Within GFN1-xTB (tight binding), willemite-II Si3N4 [I-43d] (+2.4% uniaxial strain along [001], other dimensions held) (remark: doubtful) is found to have a direction-averaged hole mass mh (harmonic mean) of 2.472 m₀.
Within revTPSS, Ti6InSb (titanium indium antimonide) [No. 187] (at p = 7.5 GPa) is found to have a D(E) averaged from about 0.2 eV below to about 0.2 eV above EF of 1.017 states/eV per atom.
Within PET-OMat-S (machine-learned potential), Ti3WSi8 (titanium tungsten silicide) [No. 8] is found to have a GH of 81.27 GPa and an E_VRH of 204.4 GPa.
Within vdW-DF2, a sheet of WSeTe (+3% uniaxial strain along a shortest lattice vector) is found to have a D(E) averaged from about 0.2 eV below to about 0.2 eV above EF of 0.182 states/eV per atom, a strain energy per atom of 5.758 meV atom⁻¹ and a uniaxial membrane stress (negative in compression) of 1.756 N/m.
Within PBE0, Sr2InNbO6 (strontium indium niobium oxide) [No. 225] is found to have a computed Eg^dir of 6.100 eV.
intermetallic Pt3Cd [No. 221] was studied in PET-OMAD-S (machine-learned potential), where its mean atomic volume equals 16 Å^3/atom.
ordered Sc0.5In0.25Al0.25N [No. 123] (-1% [001] uniaxial strain) was studied in DFT (PBEsol), where its strain energy per atom equals 1.039 meV atom⁻¹ and its uniaxial stress σ (positive in tension) equals -2.928 GPa.
FeAl [Pm-3m] was studied in LAK (remark: doubtful; without LO-TO splitting), where its highest optical phonon frequency at Γ equals 323 cm-1.